Computed values

Cu substituting for Si at the Σ5 (310)[001] symmetric tilt grain boundary in diamond-cubic Si, substituting for Si 1.0 Å from the boundary plane, charge 0, one solute atom per 0.94 nm² by r²SCAN (remark: not checked against measurements) → solute segregation energy, referenced to a substitutional site in bulk Si (negative values favour segregation) -0.26 eV